Calculated properties

Calculations on the Co3Rh (1 1 0) surface (P4/mmm) (slab thickness = 5.4 Å) with r2SCAN meta-GGA yield a total magnetic moment per atom of 1.71 Bohr magnetons per atom. Calculations on FeIr2Rh (I-4m2) with r2SCAN meta-GGA yield a total magnetic moment per atom of 0.91 Bohr magnetons per atom. With PBEsol+U, we obtain for BaVF6 (R-3) a total magnetic moment per atom of 0.12 Bohr magnetons per atom. With DFT (PBEsol), we obtain for the AuInNi2 (1 0 0) surface (I-4m2) (slab thickness = 3.8 Å) a total magnetic moment per atom of 0.18 Bohr magnetons per atom.